DFT results

r²SCAN gives tetragonal Nb2MnIr2NiAl2 (P-4m2, #115) an atomic volume of 14 Å^3/atom.
optB88-vdW predicts that cubic TaRuFeAl (F-43m, #216) has a K0 of 231 GPa.
SevenNet-0 (machine-learned potential) predicts that monoclinic NaRuO3 (P2_1/m, #11) has a frequency of the lowest Γ-point optical mode (negative values denote imaginary frequencies) of 65.23 cm-1.
SevenNet-l3i5 (machine-learned potential) predicts that tetragonal ordered GeS0.25Se0.25Te0.5 (P4/mmm, #123) has a formation energy per atom of -0.1 eV atom⁻¹.
LDA gives trigonal GeSi2 (P-3m1, #164) (remark: doubtful: the gap is so narrow that the bands may be crossed or inverted) a theoretical VBM–CBM gap of 0.1 eV.
r²SCAN predicts that cubic ZrFe2Sn (Fm-3m, #225) (remark: doubtful: a missing or small moment may come from starting with too little spin, or none) has a K0 of 186 GPa.
GGA-PBEsol gives orthorhombic CoRuAgCu (Pmm2, #25) a K0 of 196 GPa.
revTPSS predicts that cubic perovskite BaNbO3 (Pm-3m) has an electronic DOS in a window of about ±0.2 eV centered on the Fermi energy of 0.250 states/eV per atom.